DFT results

## ordered Ta0.5Nb0.5AsP in Cm, +3% axial strain along [001] at fixed cross-section
SevenNet-0 (machine-learned potential) results
energy relative to the unstrained cell: 9.235 meV/atom
uniaxial stress, positive in tension: 5.566 GPa

## ordered Cd0.5Hg0.5Se in P3m1, +2.4% [1-100] uniaxial strain
PBE results
energy relative to the unstrained cell: 1.942 meV/atom
uniaxial stress, positive in tension: 0.946 GPa

## ordered Ge0.25Si0.75O2 in Immm, sheared by +4.5% between the [010] and [001] axes
rigid-ion Morse (force field) results
energy relative to the unstrained cell: 8.309 meV/atom
shear stress: 6.841 GPa

## CdMg4S4Te in R3m, +1% biaxial strain in the (0001) plane
PBE results
energy relative to the unstrained cell: 1.308 meV/atom
mean in-plane stress, positive in tension: 0.874 GPa